First-principles data

MnVCaP2 in I-4m2 was studied in r2SCAN meta-GGA (remark: doubtful), where its bulk modulus equals 59 GPa.
Zn4FeSc2Ge2 in I4/mmm was studied in DFT (PBEsol), where its transverse speed of sound in a polycrystal equals 2.828 km/s and its elastic Debye temperature equals 369.1 K.